Calculated properties

Crystal & Case & Functional & Remark & Infrared band strength per cell for out-of-plane polarisation [km/mol] \\
\hline
(0001) surface of β-Si$_3$N$_4$ bearing 6.0 NH$_2$ and 6.0 NH per square nanometer & band of the antisymmetric N-H stretch of weakly hydrogen-bonded NH2 bonded to Hf and Si (one mode per cell) at the reacting site after the step N-H* + HfBr4 → N-HfBr3* + HBr, supercell cross-section 1.5 nm² & GGA-PBEsol & not checked against measurements; the product may have lower forms & 29 \\
α-cristobalite SiO2(101) with 4.9 single silanols per nm² & band of the symmetric C-H stretch of CH3 bonded to C (one mode per cell) at the reacting site after the step O-H* + SiMe3(OEt) → O-SiMe2(OEt)* + CH4, 1.6 nm² cell & rev-vdW-DF2 & not checked against measurements; the product may have lower forms & 0.3 \\
Si(100)-(2×1) with the dangling bond of each dimer atom saturated by H & band of the Si-H stretch of SiH bonded to three Si (4 modes per cell) at the reacting site before the step Si-H* + Hf(OMe)4 → Si-Hf(OMe)3* + MeOH, supercell cross-section 1.2 nm² & rev-vdW-DF2 & not checked against measurements & 69 \\
amorphous InGaZnO$_4$ with a surface OH density of 6.9 nm⁻² & band of the symmetric In-O stretch of OH bonded to In and Zr (mixed with the Zr-O stretch of OH bonded to In and Zr; antisymmetric Zn-O stretch of O bonded to two Zn and Zr; one mode per cell) at the reacting site after the step O-ZrCl3* + H2O → O-ZrCl2(OH)* + HCl (earlier: ZrCl4 binds at O-H and loses Cl as HCl), supercell cross-section 1.2 nm² & rev-vdW-DF2 & not checked against measurements; one small patch, and a learned potential made the glass; other bonds also changed, which the equation doesn't show; the product may have lower forms; less sure, as it couples to atoms that were held & 1.8 \\
bare Mo(110) & band of the up-and-down vibration of H bonded to three Mo (mixed with the in-plane vibration of H bonded to three Mo; the lower in wavenumber of 2 such; one mode per cell) at the reacting site after the step SiH3* → SiH2* + H* (earlier: SiH4 dissociates at its bond to H), 1.1 nm² cell & GGA-PBEsol & not checked against measurements; the product may have lower forms & 0.0 \\
α-Al$_2$O$_3$(0001) (hydroxylated, bridging OH: 15.3 nm⁻²) & band of the bend of OH bonded to two Al (the lower in wavenumber of 2 such; 2 modes per cell) at the reacting site before the step O-H* + Ru(EtCp)2 → O-Ru(EtCp)* + EtCpH, supercell cross-section 1.4 nm² & rev-vdW-DF2 & not checked against measurements; less sure, as it couples to atoms that were held & 3.3 \\
clean Ru(0001) surface & band of the scissor of CH2 bonded to C and Zn (one mode per cell) at the reacting site before the step ZnEt* → Zn* + Et* (earlier: ZnEt2 dissociates at its bond to Et), supercell cross-section 1.0 nm² & r²SCAN+rVV10 & not checked against measurements & 0.3 \\